First-principles data

amorphous InGaZnO4 quenched at 3 K/ps, O atom (bonded to 2 In and 2 Zn at 1.94 to 2.27 Å), defect-free, quenched sample 5 by LAK on r2SCAN geometries (remark: such values missed their lab check; a learned potential made the glass) => C_Q (e²qQ/h) of ¹⁷O 2.28 MHz